Within r2SCAN meta-GGA, Be on B's site next to a vacancy of N in h-BN (space group P63/mmc) (at the measured lattice, charge 0, atom: N with 2 B at 1.40 to 1.42 Å and 1 Be at 1.56 Å, 1.6 Å from the defect) (remark: the vacancy's electrons may be shared out unevenly) is found to have a ground-state partial charge on nitrogen from Bader analysis of -2.26 e and a N Bader charge variation ΔQ with respect to the perfect lattice of -0.04 e.
A nearest-neighbor S_N–B_Al pair in AlN (charge state -1) was studied in r2SCAN meta-GGA, where its 2-atom average of the N net atomic charge (Bader) at 1.9 Å from the defect center equals -2.31 e, its q_Bader(N) for one atom 2.0 Å from the defect center equals -2.32 e, its q_Bader(Al) for one atom 2.8 Å from the defect center equals 2.39 e, its 3-atom average of the Al net atomic charge (Bader) at 3.0 Å from the defect center equals 2.37 e, its 4-atom average of the Al net atomic charge (Bader) at 3.3 Å from the defect center equals 2.40 e and its 2-atom average of the N net atomic charge (Bader) at 4.1 Å from the defect center equals -2.40 e.
An N atom (in a molecule with no bond to the surface; bonded to 2 C and Mo; accepting an H bond from N; one of 2 alike) of intact adsorbed Mo(NtBu)2(NMe2)2 on (0001) face of beta-Si3N4 bearing 6.0 NH2 and 6.0 NH species per square nanometre (θ = 0.67 nm⁻²) was studied in r2SCAN on r2SCAN+rVV10 geometries, where its initial-state Bader charge of N (no core hole) equals -1.22 e, its QTAIM charge of N in the presence of the core hole, including the hole's charge equals -1.17 e and its screening electrons gained by the adsorbate with the core hole (Bader count, which overstates charge transfer) equals 0.06.